[GGA-PBEsol] Sc2CdS4 (space group Fd-3m) (remark: doubtful): static dielectric constant ε_0 = 16.6
[PET-OMat-S (machine-learned potential)] Au3Cu3Ga (10-10) surface (space group P6_3/m), t_film = 12.5 Å: surface energy σ = 0.96 J m⁻²
[r²SCAN+SOC] Mg2IrZn2 (001) surface (space group C2/c), t_film = 9.9 Å (remark: doubtful: it includes the strain energy of another functional's geometry): surface energy σ = 1.26 J m⁻²
[r²SCAN] Ni8Au (space group I4/mmm), neutral nickel-site vacancy (next to 2 Au and 10 Ni), cell size N_atoms = 27: density of states within about 0.4 eV of the Fermi energy = 1.090 states/eV per atom, spin polarization ratio near the Fermi energy = -73.16 %, net spin magnetisation per cell = 17.42 μ_B, maximum atom-resolved spin moment = 0.867 μ_B
[HSE12s] tetragonal perovskite cesium strontium chloride (100) surface, t_film = 11.6 Å: IP = 7.84 eV
[GGA-PBEsol] HfNb3O6 (space group R-3), tantalum substituting for hafnium, on 1 of 4 sublattice sites (remark: doubtful: the moment doesn't fit the electron count, so bands are partly filled on this k-mesh): net spin magnetisation per cell = 0.841 μ_B, maximum atom-resolved spin moment = 0.052 μ_B
[r²SCAN+D3(BJ)] Ti6NO2 (space group P-31m): density of states within about 0.2 eV of the Fermi energy = 0.624 states/eV per atom
[HSE] HfGeTe, film, in (100) orientation,, thickness ≈ 10 Å, Si substituted for the outermost Ge: calculated energy gap = 0.00 eV